compound & system & functional & remark & initial-state ΔBE(O 1s) vs. the O mean in the defect-free film [eV] & ΔEB(O 1s, initial state) with respect to the same site in the defect-free cell [eV] \\
\hline
amorphous InGaZnO_x (In/Ga/Zn molar ratio 3/2/1) & O atom (bonded to 2 In and 2 Zn; 3.10 Å from the defect) at interstitial H (charge -1; as H on metal; nearest metals In at 1.8 Å, In at 1.9 Å, In at 2.7 Å, In at 3.0 Å and Zn at 3.2 Å) & DFT (r2SCAN) & not checked against measurements; a learned potential made the glass; usually not the lowest form at this charge; without the cell's charged background, about 0.2 eV higher per unit of positive charge; with the core hole its sign may differ & -0.07 & 0.24 \\
non-crystalline In-Ga oxide of metal composition In:Ga = 1:5 & O atom (bonded to 1 In and 2 Ga; 3.74 Å from the defect) at interstitial H (charge +1; as a hydroxyl; nearest metals Ga at 2.4 Å, Ga at 2.5 Å, Ga at 2.6 Å, In at 2.8 Å and Ga at 2.8 Å) & DFT (r2SCAN) & not checked against measurements; a learned potential made the glass; without the cell's charged background, about 0.2 eV higher per unit of positive charge; with the core hole its sign may differ & 0.14 & 0.19 \\
non-crystalline Ga-Zn oxide of metal composition Ga:Zn = 2:1 & O atom (bonded to 3 Ga; 3.51 Å from the defect) at an O vacancy (charge 0; the missing O was bonded to 3 Ga; nearest metals Ga at 1.4 Å, Ga at 1.9 Å, Ga at 2.7 Å, Zn at 3.2 Å and Ga at 3.5 Å) & DFT (r2SCAN) & not checked against measurements; a learned potential made the glass; with the core hole its sign may differ & 0.22 & -0.20 \\